DFT results

r2SCAN meta-GGA gives InGaO2 [No. 166] a g(EF) of 0.017 per eV per atom.

r2SCAN meta-GGA predicts that Ca2Pd3ZnSi4 [P-4m2] has a g(EF) of 0.35 per eV per atom.

r2SCAN meta-GGA predicts that BaCu4SbP2 [P4/mmm] has a g(EF) of 0.36 per eV per atom.

r2SCAN meta-GGA gives TaRu3Ga2 [No. 123] a g(EF) of 0.29 per eV per atom.